DFT results

compound	case	theory	remark	result
uncovered (110) face of molybdenum	C atom (bonded to H and 2 C, and to 3 Mo of the surface; one of 2 alike) of intact adsorbed MgCp2, areal coverage of 0.89 per square nanometer	r2SCAN ΔSCF on r2SCAN+rVV10 geometries	its lab check passed, but had no case like this; partly dissociated, with a bond stretched by over 18%	C 1s binding energy (referenced to the Fermi level, calibrated to one measured line) 284.63 eV
the gas-phase dissociation GaMe(OH)2 → GaMe(OH) + OH	-	r2SCAN-D4//ωB97X-D3(BJ)	not checked against measurements	bond strength (BDE, 0 K) 4.31 eV
gaseous Ru(PF3)3⁺	doublet, cation of: tris(trifluorophosphine)ruthenium	ωB97X-D3(BJ)	-	shortest center-to-ligand Ru-P distance 2.143 Å; longest centre–ligand distance r_max(Ru–P) 2.306 Å; smallest P–Ru–P bond angle 89 degrees; ∠(P–Ru–P)_max 179 degrees
(110) surface of NiAl with 6.5 terrace Cl per nm²	etch step *AlCl + *Cl → AlCl2(g) (the Al is an adatom, and takes Cl from the terrace), A = 0.92 nm² per surface cell	rev-vdW-DF2//r2SCAN+rVV10	not checked against measurements	E_rxn to the adsorbed product state -0.19 eV; reaction energy with the product kept adsorbed in its lowest-energy geometry found -0.47 eV
α-cristobalite SiO2(101) with 4.9 single silanols per nm²	surface O atom (bonded to H and Si, and to Y of the adsorbate; 0.1 Å above the adsorbate-free surface's top heavy atom) beside intact adsorbed YCp3, coverage 0.61 per nm²	HSE06 ΔSCF on r2SCAN+rVV10 geometries	its lab check passed, but had no case like this	oxygen 1s ionisation energy referred to the adsorbate-free surface's vacuum level after calibration against a single measured line 538.71 eV; O 1s relative binding energy (substrate line set to zero) 0.76 eV
amorphous InGaZnO4 (cooled at 3 K/ps)	H atom (of a hydroxyl; nearest O at 0.970 and 2.15 Å; its O has Zn at 2.13 Å (which has 5 O), In at 2.21 Å (5 O), In at 2.49 Å (6 O)) at interstitial H (charge +1; as a hydroxyl; nearest metals Zn at 2.4 Å, Zn at 2.5 Å, In at 2.6 Å, In at 2.8 Å and Ga at 3.3 Å)	r²SCAN	such values missed their lab check, which had only other elements; a learned potential made the glass	electric quadrupole coupling constant C_Q of the ²H nucleus 0.291 MHz; electric field gradient asymmetry parameter 0.02
acidic hydrolysis of Si(OCH₂CH₃)₃-OCH₂CH₃ at the Si-O bond by H₃O⁺ in aqueous solution	3 additional explicit H₂O, etchant at 1 mol L⁻¹, alternative pathway (associative) rather than the lowest found	PBE0-D3(BJ)/SMD//B3LYP-D4	this method missed its lab check; probably too high, as the hydronium must stay beside the bond	activation free energy at 25 °C (largest rise from the reactants or any earlier minimum) 86.0 kJ mol⁻¹
HMe-amd adsorbed on Ni(111)	HMe-amd: N,N'-dimethylacetamidine	optB88-vdW//rev-vdW-DF2	the same calculation in rev-vdW-DF2 missed its lab check on binding energies	free energy of adsorption with harmonic vibrational contributions at 200 °C and 10 Pa -0.09 eV; free energy of adsorption with harmonic vibrational contributions at 300 °C and 10 Pa 0.23 eV; free energy of adsorption with harmonic vibrational contributions at 400 °C and 10 Pa 0.54 eV
bare TiN(100) surface	reaction Hf(NMe2)4 → C8H23HfN4* + H* (by C-H scission, on the surface's metal atoms; Hf(NMe2)4 = tetrakis(dimethylamido)hafnium) at a full inhibitor layer of butanethiol (bound by BuSH → C4H9S* + ½ H2; 5.6 per nm²), slab cell with a surface area of 1.78 nm²	optB88-vdW//r2SCAN+rVV10	not checked against measurements; from a constrained structure, not a true saddle; the inhibitors move aside, over an unknown barrier; the reference layer relaxed to a lower form	transition-state energy relative to the separated reactants 4.89 eV; inhibitor-induced shift in transition-state energy (inhibited minus uninhibited surface, each at its best site) 6.67 eV
CH₂N* dissociation to HCN* + H* at the (101̄1) surface of ruthenium	-	r2SCAN+rVV10//rev-vdW-DF2	not checked against measurements	reaction energy with each species adsorbed separately -0.34 eV
free-standing (001) slab of polar orthorhombic (Pca21) Hf₀.₅Zr₀.₅O₂ with 6 cation layers	polar c axis, alternating Hf and Zr planes, 2 NH₃ adsorbed on each surface per 26 Å² cell, surfaces labeled by the as-cut polarization	LDA on r2SCAN+rVV10 geometries	not checked against measurements; the film left that phase as it relaxed, and what it became depends on the search; rough, as the bare film leaves this phase	E_ads per NH₃ on the clean slab (negative if exothermic) -1.498 eV
bare W(110)	reaction Hf(NO3)4 → HfN4O12* (with its ring open) at a full inhibitor layer of acetylacetone (enol) (bound by Hacac → C5H7O2* + ½ H2; 2.7 per nm²), 1.48 nm² cell, gas at 10 Pa	transition-state theory on rev-vdW-DF2//r2SCAN+rVV10	not checked against measurements; an upper limit; with estimated vibrations	log10 of the reactive sticking coefficient at 250 °C 0.0